First-principles data

SOGGA predicts that Rb2PdH4 (space group I4/mmm, no. 139) has a calculated lowest direct band-gap energy E_dir of 2.560 eV.
PBEsol gives ordered TaW0.5Mo0.5Se4 (space group P-6m2, no. 187) a mean density of states in a window of roughly ±0.4 eV centred on EF of 0.374 states/eV per atom.
DD-RSH-CAM predicts that InGa2Al3P6 (space group P1, no. 1) has a calculated maximum bandgap in the neighbourhood of the Fermi energy of 2.510 eV and a calculated HOMO-LUMO gap of 2.510 eV.
HSE06 gives the (100) facet of stannite Cu2HgGeTe4 (space group I-42m, no. 121) (15.3 Å thin film) a calculated lowest direct band-gap energy E_dir of 0.600 eV.
HISS gives a neutral hydrogen interstitial defect (H(i)) in Ti3TaAl4 (space group C2/m, no. 12) (32-atom simulation cell) a mean density of states in a window of roughly ±0.4 eV centred on EF of 0.422 states/eV per atom.
r2SCAN+rVV10 predicts that a neutral Se vacancy (site 2 of 2) in Pt3SSe2Te3 (space group Cm) (27-atom cell) has a mean density of states in a window of roughly ±0.4 eV centred on EF of 0.315 states/eV per atom.
r2SCAN+D3(BJ) gives zirconium substituting for hafnium (ZrHf) in ScHfTe4 (space group P2/m, no. 10) (1-in-4 replacement) a substitution energy E_sub of -0.2 eV.
PET-OMat-S (machine-learned potential) predicts that the (110) facet of HfVAu4 (space group P4/mmm, no. 123) (9.8 Å thin film) has a surface energy σ of 1.1 J m-2.
BEEF-vdW gives the (110) facet of IrAu8 (space group I4/mmm, no. 139) (6.1 Å thin film) a vacuum work function of 5.3 eV.
vdW-DF3-opt1 predicts that LiS (space group Fmmm) has a me* of 0.56 m_e.
PBEsol gives a neutral S vacancy (site 3 of 3) in La3CoGaS7 (space group P63) (24-atom cell) a net spin magnetisation per cell of 2 μ_B and a largest single-site spin moment (m_max) of 1.493 μ_B.
LDA predicts that Pb substituting for Al in Cu4Al (space group P213) (12.5% Pb) has a mean density of states in a window of roughly ±0.4 eV centred on EF of 0.245 states/eV per atom.
HISS predicts that MnFe3PtNi3 (space group Imm2) has a net spin moment of 2.0 μ_B/atom.
rev-vdW-DF2 predicts that CrGaSe3 (space group Cmc21, no. 36) has a formation energy from the elements of -0.5 eV/atom.
r2SCAN+SOC gives Ti5GeSb2 (space group C2/c) a mean density of states in a window of roughly ±0.4 eV centred on EF of 0.798 states/eV per atom.
r²SCAN gives Ba substituting for La in LaTi2Rh2 (space group I4/mmm) (1 in 5) a cell parameter a of 4.305 Å, a lattice parameter c of 10.90 Å, a ⟨d⟩ from the doped site to its 16 NNs of 3.437 Å and a per-atom volume change ΔV/V0 of 1.282 %.